DFT results

crystal & symmetry & theory & remark & energy of mixing from Mg5ZnO6 and Mg5CdO6 in the C2/m structure [meV/atom] \\
\hline
Mg₁₀ZnCdO₁₂ & P1̄ & rSCAN & doubtful: it includes the strain energy of another functional's geometry & 7.071 \\